Computed values

A self-supporting film (orientation (100), thickness 0.65 nm) of TiSi (titanium silicide) in Pnma (8 atomic layers, both faces Ti-terminated and cut 0.86 Å above the next Si layer, 300 K, current along [010], by projection on atomic spheres) was studied in r²SCAN (remark: very sensitive to the Fermi level), where its proportion of the total ballistic conductance G_bal in atomic plane 1 from the top (a plane of titanium) equals 27.6 %, its proportion of the total ballistic conductance G_bal in atomic plane 2 from the top (a plane of silicon) equals 2.8 %, its proportion of the total ballistic conductance G_bal in atomic plane 3 from the top (a plane of silicon) equals 0.5 %, its proportion of the total ballistic conductance G_bal in atomic plane 4 from the top (a plane of titanium) equals 18.9 %, its proportion of the total ballistic conductance G_bal in atomic plane 5 from the top (a plane of titanium) equals 19.0 % and its proportion of the total ballistic conductance G_bal in atomic plane 6 from the top (a plane of silicon) equals 0.5 %.
Within r²SCAN, a self-supporting film (orientation (0001), thickness 0.64 nm) of Ru in P6_3/mmc (3 atomic layers, with 7.9 N atoms/nm² adsorbed in an ordered layer on the top face, 300 K, current along [11-20], by projection on atomic spheres) is found to have a relative contribution of adsorbed nitrogen to the ballistic conductance of 3.6 %, a ballistic conductance projected onto layer 1 from the top, normalized to the total of 29.0 %, a ballistic conductance projected onto layer 2 from the top, normalized to the total of 27.2 % and a ballistic conductance projected onto layer 3 from the top, normalized to the total of 40.2 %.
A free-standing 1.18 nm thick (001) film of NbAs in I41md (8 atomic layers, unlike faces with the top one Nb-terminated, with 8.3 Cl atoms/nm² adsorbed in an ordered layer on the top face, 300 K, current along the less conductive in-plane <100> axis, by projection on atomic spheres) was studied in r²SCAN, where its proportion of the total ballistic conductance G_bal in atomic plane 6 from the top (a plane of arsenic) equals 2.9 %, its proportion of the total ballistic conductance G_bal in atomic plane 7 from the top (a plane of niobium) equals 18.0 % and its proportion of the total ballistic conductance G_bal in atomic plane 8 from the top (a plane of arsenic) equals 16.7 %.
A free-standing 1.11 nm thick (0001) film of MoP in P-6m2 (7 atomic layers, both faces Mo-terminated, with 5.5 H atoms/nm² adsorbed in an ordered layer on the top face, 300 K, current along [11-20], by projection on atomic spheres) was studied in r²SCAN, where its proportion of the total ballistic conductance G_bal in atomic plane 6 from the top (a plane of phosphorus) equals 0.8 % and its proportion of the total ballistic conductance G_bal in atomic plane 7 from the top (a plane of molybdenum) equals 23.8 %.
A free-standing 1.78 nm thick (101) film of WSi2 in I4/mmm (18 atomic layers, both faces Si-terminated and cut 0.99 Å above the next W layer, 300 K, current along [010], by projection on atomic spheres) was studied in r²SCAN, where its proportion of the total ballistic conductance G_bal in atomic plane 1 from the top (a plane of silicon) equals 3.4 %, its proportion of the total ballistic conductance G_bal in atomic plane 2 from the top (a plane of tungsten) equals 21.4 %, its proportion of the total ballistic conductance G_bal in atomic plane 3 from the top (a plane of silicon) equals 0.9 %, its proportion of the total ballistic conductance G_bal in atomic plane 4 from the top (a plane of silicon) equals 1.2 %, its proportion of the total ballistic conductance G_bal in atomic plane 5 from the top (a plane of tungsten) equals 13.5 % and its proportion of the total ballistic conductance G_bal in atomic plane 6 from the top (a plane of silicon) equals 0.8 %.
A self-supporting film (orientation (111), thickness 1.53 nm) of CoSi2 (cobalt silicide) in Fm-3m (15 atomic layers, both faces Si-terminated and cut 0.77 Å above the next Co layer, 300 K, current along [10-1], by projection on atomic spheres) was studied in r²SCAN, where its proportion of the total ballistic conductance G_bal in atomic plane 1 from the top (a plane of silicon) equals 3.3 %, its proportion of the total ballistic conductance G_bal in atomic plane 2 from the top (a plane of cobalt) equals 18.3 %, its proportion of the total ballistic conductance G_bal in atomic plane 3 from the top (a plane of silicon) equals 2.2 %, its proportion of the total ballistic conductance G_bal in atomic plane 4 from the top (a plane of silicon) equals 1.9 %, its proportion of the total ballistic conductance G_bal in atomic plane 5 from the top (a plane of cobalt) equals 13.9 % and its proportion of the total ballistic conductance G_bal in atomic plane 6 from the top (a plane of silicon) equals 1.9 %.
Within r²SCAN, a self-supporting film (orientation (110), thickness 1.42 nm) of NiAl intermetallic in Pm-3m (7 atomic layers, 300 K, current along [001], by projection on atomic spheres) is found to have a layer-resolved ballistic conductance fraction (layer 1 from the top, mixed Al–Ni plane) of 16.5 %, a layer-resolved ballistic conductance fraction (layer 2 from the top, mixed Al–Ni plane) of 13.4 %, a layer-resolved ballistic conductance fraction (layer 3 from the top, mixed Al–Ni plane) of 13.4 % and a layer-resolved ballistic conductance fraction (layer 4 from the top, mixed Al–Ni plane) of 13.3 %.
Within PBEsol, a self-supporting film (orientation (110), thickness 0.69 nm) of Pt in Fm-3m (5 atomic layers, 300 K, current along [1-10], by projection on atomic spheres) is found to have a ballistic conductance projected onto layer 1 from the top, normalized to the total of 20.6 %, a ballistic conductance projected onto layer 2 from the top, normalized to the total of 20.6 % and a ballistic conductance projected onto layer 3 from the top, normalized to the total of 17.6 %.
Within r²SCAN, a self-supporting film (orientation (100), thickness 1.46 nm) of PtAl intermetallic in P2_13 (12 atomic layers, both faces Al/Pt-terminated and cut 0.92 Å above the next Al/Pt layer, 300 K, current along the more conductive in-plane <100> axis, by projection on atomic spheres) is found to have a layer-resolved ballistic conductance fraction (layer 7 from the top, mixed Al–Pt plane) of 6.2 %, a layer-resolved ballistic conductance fraction (layer 8 from the top, mixed Al–Pt plane) of 7.1 %, a layer-resolved ballistic conductance fraction (layer 9 from the top, mixed Al–Pt plane) of 8.3 %, a layer-resolved ballistic conductance fraction (layer 10 from the top, mixed Al–Pt plane) of 8.0 %, a layer-resolved ballistic conductance fraction (layer 11 from the top, mixed Al–Pt plane) of 12.1 % and a layer-resolved ballistic conductance fraction (layer 12 from the top, mixed Al–Pt plane) of 11.8 %.
A free-standing 1.28 nm diameter [110] nanowire of Al in Fm-3m (23 atoms per repeat, 300 K, current along the wire, by projection on atomic spheres) was studied in r²SCAN, where its fraction of the ballistic conductance carried by undercoordinated atoms equals 63.0 %.
Within r²SCAN, a self-supporting film (orientation (100), thickness 1.14 nm) of Rh in Fm-3m (6 atomic layers, 300 K, current along [011], by projection on atomic spheres) is found to have a ballistic conductance projected onto layer 1 from the top, normalized to the total of 17.9 %, a ballistic conductance projected onto layer 2 from the top, normalized to the total of 17.1 % and a ballistic conductance projected onto layer 3 from the top, normalized to the total of 14.9 %.
A self-supporting film (orientation (100), thickness 1.16 nm) of Ir in Fm-3m (6 atomic layers, with 6.7 Cl atoms/nm² adsorbed in an ordered layer on the top face, 300 K, current along [011], by projection on atomic spheres) was studied in r²SCAN, where its relative contribution of adsorbed chlorine to the ballistic conductance equals 1.3 %, its ballistic conductance projected onto layer 1 from the top, normalized to the total equals 17.7 %, its ballistic conductance projected onto layer 2 from the top, normalized to the total equals 14.4 %, its ballistic conductance projected onto layer 3 from the top, normalized to the total equals 14.8 %, its ballistic conductance projected onto layer 4 from the top, normalized to the total equals 16.0 % and its ballistic conductance projected onto layer 5 from the top, normalized to the total equals 16.8 %.
A self-supporting film (orientation (101), thickness 3 nm) of CuAl2 intermetallic in I4/mcm (48 atomic layers, both faces Al-terminated and cut 0.34 Å above the next Cu layer, 300 K, current along [1-1-1], by projection on atomic spheres) was studied in r²SCAN, where its proportion of the total ballistic conductance G_bal in atomic plane 13 from the top (a plane of aluminum) equals 1.4 %, its proportion of the total ballistic conductance G_bal in atomic plane 14 from the top (a plane of copper) equals 3.4 %, its proportion of the total ballistic conductance G_bal in atomic plane 15 from the top (a plane of aluminum) equals 1.4 %, its proportion of the total ballistic conductance G_bal in atomic plane 16 from the top (a plane of aluminum) equals 1.5 %, its proportion of the total ballistic conductance G_bal in atomic plane 17 from the top (a plane of copper) equals 3.5 % and its proportion of the total ballistic conductance G_bal in atomic plane 18 from the top (a plane of aluminum) equals 1.4 %.
A free-standing 0.78 nm thick (001) film of MoSi2 in I4/mmm (6 atomic layers, both faces Si-terminated and cut 1.29 Å above the next Mo layer, with 9.7 Cl atoms/nm² adsorbed in an ordered layer on the top face, 300 K, current along [010], by projection on atomic spheres) was studied in r²SCAN (remark: the adsorbed atoms are so close that they probably repel and overlap), where its proportion of the total ballistic conductance G_bal in atomic plane 6 from the top (a plane of silicon) equals 9.8 %.
Within r²SCAN, a free-standing [111] nanowire (d = 0.93 nm) of Al3Sc intermetallic in Pm-3m (28 atoms per repeat, as Al21Sc7, 300 K, current along the wire, by projection on atomic spheres) (remark: magnetic here, unlike the bulk, perhaps spuriously; another spin state competes; the k-mesh may miscount a channel) is found to have a fraction of the ballistic conductance carried by undercoordinated atoms of 86.0 %.
A free-standing 2.95 nm thick (110) film of RuAl in Pm-3m (14 atomic layers, 300 K, current along [001], by projection on atomic spheres) was studied in r²SCAN (remark: magnetic here, unlike the bulk, perhaps spuriously; functionals differ widely on its moments), where its layer-resolved ballistic conductance fraction (layer 7 from the top, mixed Al–Ru plane) equals 7.1 %.
A free-standing 1.26 nm diameter [001] nanowire of NiSi in Pnma (58 atoms per repeat, as Ni29Si29, 300 K, current along the wire, by projection on atomic spheres) was studied in r²SCAN (remark: partly reconstructed from the ideal cut), where its fraction of the ballistic conductance carried by undercoordinated atoms equals 61.0 %.
A free-standing 0.99 nm thick (0001) film of WC in P-6m2 (7 atomic layers, both faces W-terminated, 300 K, current along [11-20], by projection on atomic spheres) was studied in r²SCAN, where its proportion of the total ballistic conductance G_bal in atomic plane 1 from the top (a plane of tungsten) equals 30.8 %, its proportion of the total ballistic conductance G_bal in atomic plane 2 from the top (a plane of carbon) equals 3.5 %, its proportion of the total ballistic conductance G_bal in atomic plane 3 from the top (a plane of tungsten) equals 14.8 % and its proportion of the total ballistic conductance G_bal in atomic plane 4 from the top (a plane of carbon) equals 1.6 %.
Within r²SCAN, a free-standing 1.73 nm diameter [111] nanowire of Ta in Im-3m (37 atoms per repeat, 300 K, current along the wire, by projection on atomic spheres) (remark: magnetic here, unlike the bulk, perhaps spuriously; functionals differ widely on its moments; its moments gain little, and may vanish with more k-points; the k-mesh may miscount a channel) is found to have a fraction of the ballistic conductance carried by undercoordinated atoms of 51.0 %.
Within r²SCAN, a self-supporting film (orientation (111), thickness 3.1 nm) of Cu in Fm-3m (15 atomic layers, with 9 H atoms/nm² adsorbed in an ordered layer on the top face, 300 K, current along [10-1], by projection on atomic spheres) is found to have a ballistic conductance projected onto layer 6 from the top, normalized to the total of 6.7 %, a ballistic conductance projected onto layer 7 from the top, normalized to the total of 6.7 %, a ballistic conductance projected onto layer 8 from the top, normalized to the total of 6.7 %, a ballistic conductance projected onto layer 9 from the top, normalized to the total of 6.8 %, a ballistic conductance projected onto layer 10 from the top, normalized to the total of 6.6 % and a ballistic conductance projected onto layer 11 from the top, normalized to the total of 6.7 %.
Within r²SCAN, a self-supporting film (orientation (100), thickness 2.96 nm) of TiN (titanium nitride) in Fm-3m (14 atomic layers, 300 K, current along [011], by projection on atomic spheres) is found to have a layer-resolved ballistic conductance fraction (layer 7 from the top, mixed Ti–N plane) of 7.2 %.
A self-supporting film (orientation (0001), thickness 1.08 nm) of Os in P6_3/mmc (5 atomic layers, 300 K, current along [11-20], by projection on atomic spheres) was studied in r²SCAN, where its ballistic conductance projected onto layer 1 from the top, normalized to the total equals 25.1 %, its ballistic conductance projected onto layer 2 from the top, normalized to the total equals 16.6 % and its ballistic conductance projected onto layer 3 from the top, normalized to the total equals 16.6 %.
Within r²SCAN, a free-standing 1.85 nm thick (010) film of TiSi2 in Fddd (with a the shortest axis and c the longest, 27 atomic layers, both faces Si-terminated and cut 0.72 Å above the next Ti layer, 300 K, current along [100], by projection on atomic spheres) is found to have a proportion of the total ballistic conductance G_bal in atomic plane 25 from the top (a plane of silicon) of 1.1 %, a proportion of the total ballistic conductance G_bal in atomic plane 26 from the top (a plane of titanium) of 12.1 % and a proportion of the total ballistic conductance G_bal in atomic plane 27 from the top (a plane of silicon) of 1.6 %.
A free-standing [100] nanowire (d = 1.52 nm) of Nb in Im-3m (33 atoms per repeat, 300 K, current along the wire, by projection on atomic spheres) was studied in r²SCAN (remark: magnetic here, unlike the bulk, perhaps spuriously; functionals differ widely on its moments; its moments gain little, and may vanish with more k-points; the k-mesh may miscount a channel), where its fraction of the ballistic conductance carried by undercoordinated atoms equals 62.0 %.
A self-supporting film (orientation (111), thickness 1.83 nm) of W in Im-3m (20 atomic layers, 300 K, current along [10-1], by projection on atomic spheres) was studied in r²SCAN, where its ballistic conductance projected onto layer 1 from the top, normalized to the total equals 9.1 %, its ballistic conductance projected onto layer 2 from the top, normalized to the total equals 4.8 %, its ballistic conductance projected onto layer 3 from the top, normalized to the total equals 7.9 %, its ballistic conductance projected onto layer 4 from the top, normalized to the total equals 4.5 %, its ballistic conductance projected onto layer 5 from the top, normalized to the total equals 3.3 % and its ballistic conductance projected onto layer 6 from the top, normalized to the total equals 4.3 %.
Within r²SCAN, a self-supporting film (orientation (100), thickness 0.44 nm) of RuSi (ruthenium silicide) in Pm-3m (3 atomic layers, both faces Si-terminated, 300 K, current along [010], by projection on atomic spheres) is found to have a proportion of the total ballistic conductance G_bal in atomic plane 1 from the top (a plane of silicon) of 26.0 % and a proportion of the total ballistic conductance G_bal in atomic plane 2 from the top (a plane of ruthenium) of 48.0 %.
A free-standing [110] nanowire (d = 0.8 nm) of RhAl intermetallic in Pm-3m (16 atoms per repeat, as Al8Rh8, 300 K, current along the wire, by projection on atomic spheres) was studied in r²SCAN (remark: very sensitive to the Fermi level), where its fraction of the ballistic conductance carried by undercoordinated atoms equals 99.0 %.
A free-standing 0.47 nm thick (100) film of Mo in Im-3m (3 atomic layers, 300 K, current along [001], by projection on atomic spheres) was studied in r²SCAN (remark: magnetic here, unlike the bulk, perhaps spuriously), where its ballistic conductance projected onto layer 1 from the top, normalized to the total equals 40.8 % and its ballistic conductance projected onto layer 2 from the top, normalized to the total equals 18.5 %.
A self-supporting film (orientation (110), thickness 2.99 nm) of CoAl intermetallic in Pm-3m (15 atomic layers, 300 K, current along [001], by projection on atomic spheres) was studied in PBEsol, where its layer-resolved ballistic conductance fraction (layer 1 from the top, mixed Al–Co plane) equals 13.3 %, its layer-resolved ballistic conductance fraction (layer 2 from the top, mixed Al–Co plane) equals 7.0 %, its layer-resolved ballistic conductance fraction (layer 3 from the top, mixed Al–Co plane) equals 5.5 %, its layer-resolved ballistic conductance fraction (layer 4 from the top, mixed Al–Co plane) equals 5.0 %, its layer-resolved ballistic conductance fraction (layer 5 from the top, mixed Al–Co plane) equals 5.4 % and its layer-resolved ballistic conductance fraction (layer 6 from the top, mixed Al–Co plane) equals 5.4 %.
Within r²SCAN, a free-standing 0.59 nm thick (001) film of TaAs in I41md (4 atomic layers, unlike faces with the top one Ta-terminated, 300 K, current along the less conductive in-plane <100> axis, by projection on atomic spheres) (remark: magnetic here, unlike the bulk, perhaps spuriously) is found to have a proportion of the total ballistic conductance G_bal in atomic plane 1 from the top (a plane of tantalum) of 47.8 %, a proportion of the total ballistic conductance G_bal in atomic plane 2 from the top (a plane of arsenic) of 5.9 %, a proportion of the total ballistic conductance G_bal in atomic plane 3 from the top (a plane of tantalum) of 29.8 % and a proportion of the total ballistic conductance G_bal in atomic plane 4 from the top (a plane of arsenic) of 16.5 %.
Within r²SCAN, a self-supporting film (orientation (111), thickness 0.51 nm) of CoSi (cobalt silicide) in P2_13 (8 atomic layers, unlike faces with the top one Co-terminated and cut 0.71 Å above the next Si layer, 300 K, current along [10-1], by projection on atomic spheres) (remark: a lower magnetic state may have been missed; magnetic here, unlike the bulk, perhaps spuriously; functionals differ widely on its moments) is found to have a proportion of the total ballistic conductance G_bal in atomic plane 1 from the top (a plane of cobalt) of 23.7 %, a proportion of the total ballistic conductance G_bal in atomic plane 2 from the top (a plane of silicon) of 5.7 %, a proportion of the total ballistic conductance G_bal in atomic plane 3 from the top (a plane of cobalt) of 20.4 %, a proportion of the total ballistic conductance G_bal in atomic plane 4 from the top (a plane of silicon) of 1.4 %, a proportion of the total ballistic conductance G_bal in atomic plane 5 from the top (a plane of cobalt) of 7.9 % and a proportion of the total ballistic conductance G_bal in atomic plane 6 from the top (a plane of silicon) of 4.3 %.
A free-standing [2-1-10] nanowire (d = 0.98 nm) of Co in P6_3/mmc (18 atoms per repeat, 300 K, current along the wire, by projection on atomic spheres) was studied in PBEsol (remark: a lower magnetic state may have been missed), where its fraction of the ballistic conductance carried by undercoordinated atoms equals 70.0 %.